Sc4SbTeS2 (P2/m, No. 10) | DFT-PBEsol | polycrystalline transverse sound velocity: 3.248 km s⁻¹ | Debye temperature from elastic wave velocities: 392.8 K
TiWB2 (Amm2), (110) surface, 4.4 Å film | MS-B86bl (remark: doubtful: it includes the strain energy of another functional's geometry) | surface energy: 3.28 J/m²
Y8Ti (I4/mmm, No. 139) | DFT-PBEsol | min. optical phonon freq. at Γ (imag. as negative): 80.78 1/cm
MgZnO2 (1 0 0) (Pmma, No. 51), 10.6 Å slab | r²SCAN+D4 | conduction band minimum below the vacuum level: 2.32 eV
hP12-WB2, palladium-on-tungsten substitution, 25% Pd-doped | DFT-r2SCAN | near-Fermi-level density of states (DOS, window half-width ≈ 0.4 eV): 0.228 states/eV per atom
rhombohedral BaBiO3 (R-3, No. 148), germanium-on-bismuth substitution (site 2 of 2), 1 in every 6 substituted | r²SCAN+SOC | calculated gap between the highest occupied and lowest unoccupied levels: 0.000 eV
Ca2NbPt3Ge4 (C222, No. 21), aluminum-on-germanium substitution (site 3 of 3), 1 in every 12 substituted | DFT-HSE06 | near-Fermi-level density of states (DOS, window half-width ≈ 0.4 eV): 0.364 states/eV per atom
P2S7 (P-1, No. 2), chlorine-on-sulfur substitution (site 3 of 7), 1 in every 28 substituted | rVV10 | cell spin magnetic moment: 1 μ_B | largest single-site spin moment (m_max): 0.331 μ_B
Rh3Sn4, (100)-cut slab, ~12 Å thick | HISS | work function Φ: 4.26 eV
Nb3TeI7 (P3m1), sheet, 1 layer | HSE12s | calculated VBM–CBM gap: 1.34 eV
Cs6Na3Ir3O2Cl16 (P1), close pair | DFT (LDA) | cell spin magnetic moment: 2 μ_B | largest single-site spin moment (m_max): 0.876 μ_B
Sc5Al3N8 (P4mm, No. 99), neutral scandium vacancy (site 3 of 4), simulation box of 32 atoms | MN15-L (remark: doubtful) | cell spin magnetic moment: 0.333 μ_B | largest single-site spin moment (m_max): 0.397 μ_B
2H-NbSe2 (P63/mmc, No. 194), aluminum-on-niobium substitution, 1 in every 8 substituted | GFN1-xTB (tight binding) (remark: doubtful: it relaxed to a cell whose proportions differ from the given one's by over 8%) | near-Fermi-level density of states (DOS, window half-width ≈ 0.4 eV): 1.019 states/eV per atom
Na3WO3F3 (R3, No. 146) | DFT-PBEsol | shear modulus (VRH average): 25.09 GPa | Young's modulus (Voigt–Reuss–Hill average): 64.05 GPa | elastic constant C11: 88.90 GPa | elastic constant C12: 36.59 GPa | elastic constant C13: 29.69 GPa | elastic constant C33: 66.17 GPa
ZrNb2CN2 (P-3m1, No. 164), lead-on-zirconium substitution, 1 in every 4 substituted | DFT-r2SCAN | lattice parameter along the a axis: 3.225 Å | length of lattice vector c: 7.832 Å | average distance from the dopant site to its 6 nearest neighbors: 2.437 Å | ΔV/V (per-atom volumes): 3.510 %
TiO2-II (Pbcn, No. 60), phosphorus-on-titanium substitution, 1 in every 16 substituted | DFT-r2SCAN | lattice parameter along the a axis: 4.516 Å | b-axis length: 5.471 Å | length of lattice vector c: 4.871 Å | average distance from the dopant site to its 6 nearest neighbors: 1.746 Å | ΔV/V (per-atom volumes): -1.889 %
Ni2AuSn4 (R-3m, No. 166), palladium-on-gold substitution, 1 in every 4 substituted | DFT-HSE06 | near-Fermi-level density of states (DOS, window half-width ≈ 0.4 eV): 0.286 states/eV per atom
Zr4Ir4Cu4Al3Ga (P-43m, No. 215) | DFT-r2SCAN | average volume per atom: 15.5 A^3/atom
Ti3Mo (Imma), (110) surface, 4.5 Å film | DFT-PBEsol | mean nearest-neighbour distance: 2.508 Å | height difference between the highest and lowest nuclei in the film: 2.098 Å | shortest interatomic distance: 2.470 Å
Hf2Ga2Al (P4/mbm, No. 127), neutral aluminum vacancy, simulation box of 40 atoms | DFT-HSE06 | near-Fermi-level density of states (DOS, window half-width ≈ 0.4 eV): 0.311 states/eV per atom
Au5Ag4Ge (1 0 1) (P4/mmm, No. 123), 11.4 Å slab | MS-B86bl (remark: doubtful: it includes the strain energy of another functional's geometry) | surface energy: 0.87 J/m²
Mg2CdZn2Se5 (I-4m2, No. 119) | PBEsol+D3 (remark: doubtful: it includes the strain energy of another functional's geometry) | formation energy from the elements: -0.81 eV/atom
HfGeO4 (P-421m, No. 113), silicon-on-germanium substitution, 1 in every 4 substituted | DFT-r2SCAN | lattice parameter along the a axis: 4.589 Å | length of lattice vector c: 6.093 Å | average distance from the dopant site to its 6 nearest neighbors: 1.830 Å | ΔV/V (per-atom volumes): -1.963 %
Sr3P2 (10-10) (P-3m1, No. 164), 8.8 Å slab | WC | work function Φ: 3.48 eV